Calculated properties

Calculations on TaNb5V4 in Amm2 with PBEsol yield an average bond length from Nb to its 8 closest atoms of 2.749 angstrom.

Calculations on Nb$_{3}$WMo$_{6}$ in Amm2, no. 38 with r2SCAN yield an average bond length from Nb to its 8 closest atoms of 2.781 angstrom.